{"compound": "monoclinic CsLuCl4", "space_group": "No. 13", "method": "r²SCAN+rVV10", "magnetic moment per atom [μ_B/atom]": 0.00}
{"compound": "orthorhombic K5NaO2Br2", "space_group": "No. 38", "method": "hybrid DFT (HSE06)", "theoretical minimum vertical gap between the valence and conduction bands [eV]": 2.50}